Mg-substituted GaAs (F-43m, 3.12% Mg occupancy on the Ga site, 6.9×10²⁰ cm⁻³), periodic dopants in charge state q = 0, undoped lattice parameters from r2SCAN, w/o SOC; LAK on r2SCAN geometries (remark: the same calculation in HSE06 missed its lab check); absorption-edge blueshift 0.403 eV; hole optical effective mass 0.444 m0; ħω_p 1.46 eV
Mg-substituted InAs (F-43m, 3.7% Mg occupancy on the In site, 6.6×10²⁰ cm⁻³), periodic dopant array, charge state q = 0, cell fixed to the undoped r2SCAN+rVV10 lattice, no SOC; r2SCAN (remark: the same calculation in HSE06 missed its lab check); absorption-edge blueshift 0.496 eV; hole optical effective mass 0.498 m0; ħω_p 1.35 eV
InP (F-43m) at 6.25% S occupancy of the P site (1.2×10²¹ S atoms per cm³), periodic dopant array, charge state q = 0, cell fixed to the undoped r2SCAN+rVV10 lattice, no SOC; HSE06 on r2SCAN geometries (remark: this method missed its lab check; the sampled k-points may miss some valleys); absorption-edge blueshift for the pristine host with as many added electrons and a uniform compensating background 1.182 eV; optical effective mass of the undoped host with the same number of electrons added in a jellium background 0.290 m0; unscreened ħω_p (undoped host, same electron count, jellium background) 2.41 eV
GaN:Mg (P6₃mc) with [Mg] = 6.1×10²⁰ cm⁻³ (1.39% of Ga sites), periodic dopants in charge state q = 0, undoped lattice parameters from r2SCAN, w/o SOC; LAK on r2SCAN geometries (remark: the same calculation in HSE06 missed its lab check); optical band gap widening of the undoped host with the same number of holes in the rigid-band model 0.170 eV; conductivity effective mass of the undoped host with the same number of holes in the rigid-band model 1.49 m0; unscreened intraband plasma energy ħω_p of the dopant-free host with the Fermi level rigidly shifted to the same hole density 0.751 eV
aluminum-doped germanium (Fd-3m) with a substitutional dopant concentration of 6.8×10²⁰ cm⁻³ (1.56 at.%), periodically repeated neutral dopants, lattice constants fixed at the undoped r2SCAN values, no SOC, L-point conduction band edge; r2SCAN (remark: the same calculation in HSE06 missed its lab check); optical band gap widening of the undoped host with the same number of holes in the rigid-band model 0.637 eV; conductivity effective mass of the undoped host with the same number of holes in the rigid-band model 0.287 m0; unscreened intraband plasma energy ħω_p of the dopant-free host with the Fermi level rigidly shifted to the same hole density 1.81 eV
C-substituted InAs (F-43m, 3.12% C occupancy on the As site, 5.6×10²⁰ cm⁻³), periodic dopant array, charge state q = 0, cell fixed to the undoped r2SCAN+rVV10 lattice, no SOC; r2SCAN (remark: the same calculation in HSE06 missed its lab check); optical band gap widening of the undoped host with the same number of holes in the rigid-band model 0.396 eV; conductivity effective mass of the undoped host with the same number of holes in the rigid-band model 0.473 m0; unscreened intraband plasma energy ħω_p of the dopant-free host with the Fermi level rigidly shifted to the same hole density 1.27 eV
Mg-substituted GaN (P63mc, Ga-site dopant fraction 6.25%, dopant concentration 2.7×10²¹ cm⁻³), periodic dopants in charge state q = 0, undoped lattice parameters from r2SCAN, w/o SOC; r2SCAN (remark: the same calculation in HSE06 missed its lab check); optical band gap widening of the undoped host with the same number of holes in the rigid-band model 0.492 eV; conductivity effective mass of the undoped host with the same number of holes in the rigid-band model 1.44 m0; unscreened intraband plasma energy ħω_p of the dopant-free host with the Fermi level rigidly shifted to the same hole density 1.62 eV
gallium-doped germanium (Fd-3m) with a substitutional dopant concentration of 6.8×10²⁰ cm⁻³ (1.56 at.%), periodically repeated neutral dopants, lattice constants fixed at the undoped r2SCAN values, no SOC, L-point conduction band edge; HSE06 on r2SCAN geometries (remark: this method missed its lab check); absorption-edge blueshift 0.550 eV; hole optical effective mass 0.288 m0; ħω_p 1.81 eV
Se-substituted InP (F-43m, 3.7% Se occupancy on the P site, 7.3×10²⁰ cm⁻³), periodic dopant array, charge state q = 0, cell fixed to the undoped r2SCAN+rVV10 lattice, no SOC; HSE06 on r2SCAN geometries (remark: this method missed its lab check); Burstein–Moss shift of the undoped host at the same electron concentration in the rigid-band approximation 1.114 eV; optical effective mass m*_opt from rigidly filling the undoped host's conduction band with as many electrons 0.273 m0; unscreened plasma frequency ħω_p (rigid-band model of the undoped host, same electron density) 1.92 eV
ZnO:In (P6₃mc) with [In] = 5.9×10²⁰ cm⁻³ (1.39% of Zn sites), periodic dopants in charge state q = 0, undoped lattice parameters from r2SCAN, w/o SOC; TASK on r2SCAN geometries (remark: the same calculation in HSE06 missed its lab check); Burstein–Moss shift of the undoped host at the same electron concentration in the rigid-band approximation 0.882 eV; optical effective mass m*_opt from rigidly filling the undoped host's conduction band with as many electrons 0.398 m0; unscreened plasma frequency ħω_p (rigid-band model of the undoped host, same electron density) 1.43 eV
InGaZnO₄ (R3m) doped with germanium to 7.7×10²⁰ atoms/cm³ (6.25% of the zinc sites), Ga and Zn on separate crystal planes, periodically arranged neutral dopants, cell fixed to the undoped r2SCAN one, spin-orbit interaction omitted; r2SCAN (remark: the same calculation in HSE06 missed its lab check); Burstein–Moss shift of the undoped host at the same electron concentration in the rigid-band approximation 1.439 eV; optical effective mass m*_opt from rigidly filling the undoped host's conduction band with as many electrons 0.498 m0; unscreened plasma frequency ħω_p (rigid-band model of the undoped host, same electron density) 2.06 eV
InGaZnO₄:Ge (R3m, 25% substitution on the Ga site, [Ge] = 3.1×10²¹ cm⁻³), Ga and Zn on separate crystal planes, periodically arranged neutral dopants, cell fixed to the undoped r2SCAN one, spin-orbit interaction omitted; HSE06 on r2SCAN geometries (remark: this method missed its lab check); Burstein–Moss shift of the undoped host at the same electron concentration in the rigid-band approximation 2.012 eV; optical effective mass m*_opt from rigidly filling the undoped host's conduction band with as many electrons 0.637 m0; unscreened plasma frequency ħω_p (rigid-band model of the undoped host, same electron density) 2.58 eV
SnO₂ (tetragonal, P42/mnm) with 2.08% Cl occupancy of the O site (1.1×10²¹ cm⁻³), neutral dopants in a periodic supercell, undoped r2SCAN lattice parameters, C2v site symmetry, without SOC; HSE06 on r2SCAN geometries (remark: this method missed its lab check; another form is close in energy, and other methods may prefer it); Burstein–Moss shift of the undoped host at the same electron concentration in the rigid-band approximation 1.510 eV; optical effective mass m*_opt from rigidly filling the undoped host's conduction band with as many electrons 0.386 m0; unscreened plasma frequency ħω_p (rigid-band model of the undoped host, same electron density) 2.03 eV
Mg-substituted InP (F-43m, 3.7% Mg occupancy on the In site, 7.3×10²⁰ cm⁻³), periodic dopant array, charge state q = 0, cell fixed to the undoped r2SCAN+rVV10 lattice, no SOC; TASK on r2SCAN geometries (remark: the same calculation in HSE06 missed its lab check); absorption-edge blueshift 0.400 eV; hole optical effective mass 0.525 m0; ħω_p 1.38 eV
InGaZnO₄:Si (R3m, 11.1% substitution on the In site, [Si] = 1.4×10²¹ cm⁻³), Ga and Zn on separate crystal planes, periodically arranged neutral dopants, cell fixed to the undoped r2SCAN one, spin-orbit interaction omitted; r2SCAN (remark: the same calculation in HSE06 missed its lab check); Burstein–Moss shift of the undoped host at the same electron concentration in the rigid-band approximation 1.350 eV; optical effective mass m*_opt from rigidly filling the undoped host's conduction band with as many electrons 0.467 m0; unscreened plasma frequency ħω_p (rigid-band model of the undoped host, same electron density) 2.01 eV
Si-substituted GaAs (F-43m, 3.7% Si occupancy on the Ga site, 8.1×10²⁰ cm⁻³), periodic dopants in charge state q = 0, undoped lattice parameters from r2SCAN, w/o SOC; HSE06 on r2SCAN geometries (remark: this method missed its lab check; the sampled k-points may miss some valleys); absorption-edge blueshift for the pristine host with as many added electrons and a uniform compensating background 0.783 eV; optical effective mass of the undoped host with the same number of electrons added in a jellium background 0.202 m0; unscreened ħω_p (undoped host, same electron count, jellium background) 2.36 eV